Within GGA-PBEsol, α-beryllium oxide (-1.5% biaxial strain in the (0001) plane) is found to have a perpendicular strain ε⊥ along the (0001) normal of 0.569 %.